Calculated properties

compound, symmetry, case, theory, remark, result
Ir2Bi5O12, C2/m, +0.75% shear strain between [001] and [010], DFT-LDA, -, density of states within about 0.4 eV of the Fermi level 0.324 states/eV per atom
PdCo₂PtGe₂, Amm2, P = 3 GPa, HSE12s, -, density of states within about 0.4 eV of the Fermi level 0.237 states/eV per atom; largest spin moment on one atom 1.891 μB
Sb₂As₂Te₃, Pm, P = 1.5 GPa, r2SCAN+D3(BJ), "doubtful: the k-mesh, or the interpolation on it, may be too coarse", density of states within about 0.4 eV of the Fermi level 0.163 states/eV per atom
Nb₃MoCu₂Al₆, P3m1, -, DFT (PBEsol), -, density of states within about 0.4 eV of the Fermi level 0.351 states/eV per atom
Ni₅Sn, C2/m, without spin polarization, BEEF-vdW, -, density of states within about 0.4 eV of the Fermi level 1.481 states/eV per atom
Sc₆PSb₅, C2/m, -, DFT (PBEsol), -, density of states within about 0.4 eV of the Fermi level 0.234 states/eV per atom
W5Si3, I4/mcm, -0.8% biaxial strain in the (110) plane, r2SCAN+SOC, -, density of states within about 0.4 eV of the Fermi level 0.522 states/eV per atom
La5Cd2Sn, I4/mcm, on the lattice of La5Zn2Sn, SCAN+rVV10, -, density of states within about 0.4 eV of the Fermi level 1.117 states/eV per atom
ZrTiN2, P3m1, -, DFT (r2SCAN), -, density of states within about 0.4 eV of the Fermi level 0.362 states/eV per atom
W₂MoSiC₄, P3m1, -2% isotropic strain within the (0001) plane, HISS, -, density of states within about 0.4 eV of the Fermi level 0.351 states/eV per atom
CaCu₄Sb₂, P4₂/mnm, -, TPSS, -, density of states within about 0.4 eV of the Fermi level 0.274 states/eV per atom
La₄AgZn₂Al, C2/m, atomic ordering with R3̄m symmetry, BEEF-vdW, -, density of states within about 0.4 eV of the Fermi level 0.956 states/eV per atom
Co2Ni3Cu2Al7, Amm2, -3% biaxial strain in the (010) plane, DFT (r2SCAN), -, "density of states within about 0.4 eV of the Fermi level 0.346 states/eV per atom; energy relative to the unstrained cell 27.44 meV/atom; mean in-plane stress, positive in tension -13.10 GPa"
VNiBi, P6₃/mmc, -, hybrid DFT (HSE06), not the ground state, density of states within about 0.4 eV of the Fermi level 0.398 states/eV per atom; spin polarisation near the Fermi level 10.17 %; largest spin moment on one atom 2.561 μB
VZrPt₂S₈, P3m1, P = 0.5 GPa, rev-vdW-DF2, -, density of states within about 0.4 eV of the Fermi level 0.311 states/eV per atom; spin polarisation near the Fermi level 59.06 %; largest spin moment on one atom 1.210 μB
Lu₉ZnGa₂, Cmmm, -, hybrid DFT (HSE06), -, density of states within about 0.4 eV of the Fermi level 0.770 states/eV per atom